First-principles data

DFT-r2SCAN gives the Ti-N pair (Ti on Ru's site and interstitial N) in Ru (P63/mmc) (96-site supercell, 3.36 Å apart, sharing 3 host neighbours, N beside 6 Ru) a shortest N-Ru distance of 2.00 Å.